DFT results

Compound; System; Functional; Remark; QCC C_Q for Zn-67 [MHz]; Asymmetry η_Q of the quadrupole coupling tensor
amorphous InGaZnO4 of low density (5.24 g/cm³); "Zn atom (bonded to 3 O; to 4 O without the defect; 1.80 Å from the defect) at an O vacancy holding one H (charge -1; as H on metal; the missing O was bonded to 2 In and 2 Zn; nearest metals In at 1.7 Å, Zn at 1.8 Å, In at 2.1 Å, Zn at 2.3 Å and Ga at 3.4 Å)"; DFT-r2SCAN; "such values missed their lab check; a learned potential made the glass; it may ionize in a larger cell; metals trap two of the electrons, and in HSE06 such forms are almost never as stable as charge +1; the sign means little, as η is near 1"; 26.4; 0.90